Calculated properties

## amorphous HfO2 and amorphous SiO2 between TiN(001) electrodes with 1.7 more O per nm², mean line of the regular Si atoms 3 to 5.5 Å from the metal in the amorphous SiO2 in a stack
PBEsol ΔSCF on r²SCAN geometries results
remark: one small model of the interface; the oxide's binding energies are probably too high
Si 2p core-electron binding energy (CEBE) from the Fermi level, with one-line calibration to experiment: 103.13 eV

## tetragonal polymorph of ZrO₂ (P42/nmc) with 6.25% of its cation sites taken by Sc and 6.25% by Nb, stress-free, one quasi-random Zr28Sc2Nb2O64 cell
r²SCAN+rVV10 results
remark: not checked against measurements
K_VRH: 189 GPa
modulus of rigidity (Hill average): 66 GPa

## α-alumina (R-3c, #167), C on the O site paired with a H interstitial defect, charge -1, C1 symmetry, local vibrational mode: the highest of 4, mainly a stretch of C-H
r2SCAN meta-GGA results
harmonic vibrational frequency: 3206 1/cm
harmonic frequency with the defect's H replaced by D: 2344 1/cm
harmonic wavenumber ν̃ with the defect's carbon-12 atom replaced by carbon-13: 3197 1/cm

## reaction Ni(iPr-amd)2* + H* → Ni(iPr-amd)* + HiPr-amd* on Ni-terminated δ-Ni2Si(100) (axes b < a < c), HiPr-amd: N,N'-diisopropylacetamidine, iPr-amd: N,N'-diisopropylacetamidinate
r²SCAN+rVV10//rev-vdW-DF2 results
remark: this method puts whole depositions too far uphill
ΔE_rxn (species adsorbed separately): -1.86 eV

## a free-standing (10-10) film of 6 cation layers cut from wurtzite (P63mc) ZnO, 2×1 cell, with 1 × (O replaced by 2 F) on each face per 34 Å² cell
r²SCAN+rVV10 results
remark: not checked against measurements
⟨M–O⟩ bond length of 4-coordinated surface O atoms: 1.98 Å
mean net Bader charge of surface O coordinated to 4 metal atoms: -1.25 e

## NH adsorbed on Ni(111), 0.85 nm² cell
rev-vdW-DF2 results
remark: not checked against measurements; the surface itself rearranges
adlayer formation energy per adsorbate at 11.8/nm², with gaseous NH₃ and H₂ as reference states: 0.34 eV
adlayer formation energy per adsorbate at 13.0/nm², with gaseous NH₃ and H₂ as reference states: 0.50 eV
adlayer formation energy per adsorbate at 14.2/nm², with gaseous NH₃ and H₂ as reference states: 0.65 eV

## am-Ge₂As₃Se₅
r²SCAN+rVV10 results
remark: a learned potential made the glass
volumetric mass density: 4.48 g cm⁻³

## ruthenium (P6₃/mmc, #194), free-standing (0001) nanofilm (thickness 1.71 nm), 8 atomic layers, 300 K, current along [11-20]
r2SCAN meta-GGA results
remark: not checked against measurements
ballistic conductance divided by width (G_b/W): 33.3 G₀/nm
ballistic electrical conductance divided by cross-section area: 1.51 ×10¹⁵ S/m²
(G_bal/A)/(G_bal/A)_bulk: 1.04
conductivity relative to bulk at the same constant relaxation time: 0.893

## O_i in low-density a-InGaZnO₄ (ρ = 5.53 g/cm³), at a site where it rests at charge 0 as a peroxide ion, with O bonded to Zn at 1.98 Å, In at 2.17 Å, and O bonded to Ga at 1.99 Å, Zn at 2.05 Å, In at 2.57 Å
HSE06 hybrid DFT results
remark: a learned potential made the glass; not checked against measurements, and a related check on crystals missed; one site in one model
charge-state transition level (0/2-) referenced to the VBM: 1.79 eV

## 3C-silicon carbide (F-43m, #216), As on the Si site
DD-RSH-CAM results
remark: a further charge may be stable; this method missed its lab check
maximum stable charge state, q_max: 1 e
lowest stable charge state: 0.00 e

## Al at the coherent Cu(111)/bilayer h-BN interface, one solute atom per 0.66 nm², matched at 1:1 surface cells, rotated by 0°, BN strained by 0.7% and 0.7%
r²SCAN+rVV10 results
remark: not checked against measurements; an idealized interface, with no sites tried inside the BN; may not be fully relaxed; includes a transfer of charge that parted faces wouldn't have
surface segregation energy, substitutional solute in bulk Cu to the BN fracture surface, negative if bound: 4.12 eV

## gas-phase dissociative ionization e⁻ + TaCl4(OPh) → TaCl4 + OPh⁺ + 2 e⁻
B2GP-PLYP-D3(BJ)//ωB97X-D3(BJ) results
remark: not checked against measurements
thermodynamic threshold energy at 0 K: 12.07 eV

## Ge(111) with a monolayer of H (one on each outermost Ge atom), etch step (*Ge)GeHCl2 + HF(g) → *GeH + GeHCl2F(g) (HF breaking the last Ge-Ge back bond), 1.25 nm² cell
transition-state theory on r²SCAN+rVV10 results
remark: this method missed its lab check on barriers
log10 of the reaction rate per free site in s⁻¹ from the gas phase at 1 Torr and 25 °C: -24.6
log10 of the reaction rate per free site in s⁻¹ from the gas phase at 1 Torr and 250 °C: -12.9
log10 of the reaction rate per free site in s⁻¹ from the gas phase at 1 Torr and 600 °C: -6.5
log₁₀ of the surface reaction rate constant k (s⁻¹) from the adsorbed state at 25 °C: -20.0
log₁₀ of the surface reaction rate constant k (s⁻¹) from the adsorbed state at 250 °C: -6.5
log₁₀ of the surface reaction rate constant k (s⁻¹) from the adsorbed state at 600 °C: 0.8

## reaction MoOCl₄(g) + SiH₃N(CH₃)₂(g) → MoO(N(CH₃)₂)Cl₃(g) + SiH₃Cl(g)
r²SCAN-D4//ωB97X-D3(BJ) results
remark: not checked against measurements
Δ‡H at 298 K (singlet PES, referenced to separated reactants): 19.8 kJ/mol

## β-phase Si₃N₄(0001) with 6.0 NH₂ and 6.0 NH per square nanometre and CH₂ adsorbed on it, coverage 0.67 per nm², reacted: CH3 (with H from the surface, on N)
r²SCAN+rVV10 results
remark: not checked against measurements; other products may be lower
reactive adsorption energy relative to the gas-phase molecule (negative = exothermic): -3.92 eV

## H2S adsorbed on GaN(0001), with three Cl for every four top Ga atoms, coverage 0.95 per nm², intact
r²SCAN+rVV10 results
remark: the slab has an unscreened polarization field; a bond of the surface opens
deformation energy of the substrate: 1.52 eV
adsorbate preparation energy: 0.02 eV
interaction term of the adsorption energy, with adsorbate and surface in their deformed geometries: -1.99 eV
non-local van der Waals contribution to the adsorption energy: -0.19 eV
change in zero-point energy upon adsorption: 0.11 eV
highest harmonic vibrational frequency of the adsorbate: 2491 1/cm